Calculations on the initial uptake of (1,3-cyclohexadiene)(p-cymene)ruthenium after the inhibitor bis(dimethylamino)dimethylsilane (100 Pa; a full layer wherever it stays) on bare Ru(0001) as against amorphous SiO2 with 4.1 × 10¹⁴ OH/cm² (at 10 Pa precursor) with transition-state theory on rev-vdW-DF2//r2SCAN+rVV10 (no better than guessing on published processes) (remark: this method missed its lab check on sticking probabilities; first steps on ideal surfaces, not a film's selectivity; one patch of a glass that a learned potential made; the limits are for a further step that takes 1 s or no time; the slab has a lower form; this approach missed its lab check on selectivity; uptake on Ru(0001) may be too high; uptake on SiO2 is rough) yield a lower limit of log10 of the uptake rate on Ru(0001) over that on SiO2 (150 °C) of -1.3, a lower limit of log10 of the uptake rate on Ru(0001) over that on SiO2 (250 °C) of -1.0, a upper limit of log10 of the uptake rate on Ru(0001) over that on SiO2 (150 °C) of 9.9 and a upper limit of log10 of the uptake rate on Ru(0001) over that on SiO2 (250 °C) of 8.3.